First-principles data

a free-standing (011) film of 8 cation layers cut from polar orthorhombic (Pca21) Hf0.5Zr0.5O2, polar axis c, Hf and Zr in alternate planes, with 1 × (F⁻ added on the positive face and H⁺ added on the negative face) per 37 Å² cell by HSE06 on r2SCAN+rVV10 geometries (remark: not checked against measurements; sensitive to the arrangement of H; the k-mesh can miss a band edge) => electron affinity (from the bulk band edge, polarization's positive face) 3.75 eV, electron affinity (from the bulk band edge, polarization's negative face) 1.08 eV
a free-standing (101) film of 8 cation layers cut from polar orthorhombic (Pca21) HfO2, polar axis c, in-plane lattice relaxed, with areas as cut, with 1 × (OH⁻ added on the positive face and H⁺ added on the negative face) per 36 Å² cell by one-shot HSE06 on r2SCAN+rVV10 orbitals and geometries (remark: not checked against measurements; sensitive to the arrangement of H; the k-mesh can miss a band edge) => electron affinity (from the bulk band edge, polarization's positive face) 0.89 eV, electron affinity (from the bulk band edge, polarization's negative face) 0.88 eV
slab model of the tetragonal ZrO2 (100) surface (P42/nmc, free-standing, 16 cation layers), hkl relative to a 3.6 Å × 3.6 Å × 5.2 Å cell, unpassivated by one-shot HSE06 on r2SCAN+rVV10 orbitals and geometries (remark: not checked against measurements; the k-mesh can miss a band edge) => electron affinity (from the bulk band edge, mean of both faces) 1.10 eV
unsupported ultrathin film of rutile-phase TiO2 (P42/mnm) consisting of 6 cation planes parallel to (110), clean slab by r2SCAN+rVV10 (remark: not checked against measurements; the k-mesh can miss a band edge) => electron affinity (from the bulk band edge, mean of both faces) 5.26 eV
β-Ga2O3 film (C2/m phase, (-201) orientation, free-standing, 6 cation layers), planes indexed in a 12.2 × 3.0 × 5.8 Å lattice, (2×1) surface mesh, loading of 2 HF/45 Å² on each face by r2SCAN+rVV10 (remark: not checked against measurements; sensitive to the arrangement of H; the k-mesh can miss a band edge) => electron affinity (from the bulk band edge, mean of both faces) 4.14 eV
unsupported ultrathin film of rutile-phase GeO2 (P42/mnm) consisting of 6 cation planes parallel to (101), clean slab by r2SCAN+rVV10 (remark: not checked against measurements; the k-mesh can miss a band edge) => electron affinity (from the bulk band edge, mean of both faces) 5.29 eV
unsupported ultrathin film of alpha-phase Al2O3 (corundum, R-3c) consisting of 4 cation layers parallel to (0001), hkl relative to a 4.8 Å × 4.8 Å × 13.0 Å cell, unpassivated by r2SCAN+rVV10 (remark: not checked against measurements; the k-mesh can miss a band edge) => electron affinity (from the bulk band edge, mean of both faces) -0.54 eV
unsupported ultrathin film of rutile-phase SnO2 (P42/mnm) consisting of 4 cation planes parallel to (110), 2×1 slab, coverage of 2 HCl per 43 Å² on each face by one-shot HSE06 on r2SCAN+rVV10 orbitals and geometries (remark: not checked against measurements; sensitive to the arrangement of H; a one-shot gap may be too wide; the k-mesh can miss a band edge) => electron affinity (mean of both faces) 5.81 eV, calculated band gap (counting any surface states) 2.04 eV